Compound  System  Functional  Remark  Result
hydroxylated monoclinic HfO2(001), with 7.6 bridging OH per nm²  recoil ejection of OH from the surface, 7.952 eV center-of-mass recoil of OH along the outward normal, with its O atom 0.51 Å below the highest atom and 2 O-Hf bonds to the substrate, cell area 1.06 nm², T = 0 K, one trajectory  r²SCAN molecular dynamics  -  spin magnetic moment within the atom-centered spheres of the OH at 56.94 fs into the trajectory 0.36 μB
hydroxylated monoclinic ZrO2(-111), with 4.5 bridging OH per nm²  recoil ejection of OH from the surface, 6.595 eV center-of-mass recoil of OH along the outward normal, with its O atom 0.39 Å below the highest atom and 2 O-Zr bonds to the substrate, cell area 1.33 nm², T = 0 K, one trajectory  r²SCAN molecular dynamics  the fragment may still share charge with the slab where its flight was stopped  spin magnetic moment within the atom-centered spheres of the OH at 6.37 fs into the trajectory 0.00 μB; spin magnetic moment within the atom-centered spheres of the OH at 13.41 fs into the trajectory 0.00 μB; spin magnetic moment within the atom-centered spheres of the OH at 20.04 fs into the trajectory 0.00 μB; spin magnetic moment within the atom-centered spheres of the OH at 28.89 fs into the trajectory 0.00 μB; spin magnetic moment within the atom-centered spheres of the OH at 39.39 fs into the trajectory 0.00 μB; spin magnetic moment within the atom-centered spheres of the OH at 49.89 fs into the trajectory 0.00 μB
4H-SiC(0001), with one OH on each top Si atom  recoil ejection of OH from the surface, 6.957 eV of recoil energy imparted along the outward normal to the entire OH moiety, attached via 1 O–Si bond with its O lying 0.41 Å beneath the topmost atom, 0.98 nm² simulation cell, 0 K, single run  r²SCAN molecular dynamics  -  spin magnetic moment within the atom-centered spheres of the OH at 6.34 fs into the trajectory 0.00 μB; spin magnetic moment within the atom-centered spheres of the OH at 13.87 fs into the trajectory 0.00 μB; spin magnetic moment within the atom-centered spheres of the OH at 22.73 fs into the trajectory 0.38 μB; spin magnetic moment within the atom-centered spheres of the OH at 33.23 fs into the trajectory 0.54 μB; spin magnetic moment within the atom-centered spheres of the OH at 46.73 fs into the trajectory 0.64 μB; spin magnetic moment within the atom-centered spheres of the OH at 61.73 fs into the trajectory 0.64 μB